crystal & method & remark & result \\
\hline
H transfer to the surface, SiHOC(CH$_3$)(CHC(CH$_3$)(O))* → SiOC(CH$_3$)(CHC(CH$_3$)(O))* + H*, on Mo(111) & r2SCAN+rVV10//rev-vdW-DF2 & the same calculation in rev-vdW-DF2 missed its lab check; the barrier may be far too high, as the path may not begin at the reactant's lowest pose & E$_a$ from the adsorbed reactant 0.26 eV \\
SiH$_2$N(CH$_3$)$_2$* ⟶ SiHN(CH$_3$)$_2$* + H* at the Si-terminated (011) facet of IrSi (lattice constants b < a < c) & RPBE//rev-vdW-DF2 & - & E$_a$ from the adsorbed reactant 0.44 eV \\
the reaction RuO* → Ru* + O* on Al-terminated RuAl(100) & RPBE//rev-vdW-DF2 & the program warned about an electronic state & E$_a$ from the adsorbed reactant 0.53 eV \\
CNH_ads → NH_ads + C$_{ads}$ on TiSi$_2$(131) (C54 structure, Si/Ti termination, a < b < c) & RPBE//rev-vdW-DF2 & - & E$_a$ from the adsorbed reactant 1.30 eV \\
surface decomposition of SiBr$_2$I$_2$* to SiBrI$_2$* + Br* on the Si termination of NbSi$_2$(10$\bar{1}$2) & RPBE//rev-vdW-DF2 & further bonds break past the saddle; the reactant is unbound in this method, so this means little & E$_a$ from the adsorbed reactant 0.14 eV \\
surface decomposition of CH$_2$NH$_2$* to CH$_2$NH* + H* on the Si termination of CoSi$_2$(111) & optB88-vdW//rev-vdW-DF2 & the same calculation in rev-vdW-DF2 missed its lab check & E$_a$ from the adsorbed reactant 1.06 eV \\
COH* dissociation into OH* and C* on W(110) & optB88-vdW//rev-vdW-DF2 & the same calculation in rev-vdW-DF2 missed its lab check & E$_a$ from the adsorbed reactant 0.70 eV \\
CH$_3$OH* → CH$_3$O* + H* on Ru(10$\bar{1}$5) & RPBE//rev-vdW-DF2 & - & E$_a$ from the adsorbed reactant 0.58 eV; energy of the activated complex relative to the reactant in the gas phase 0.17 eV \\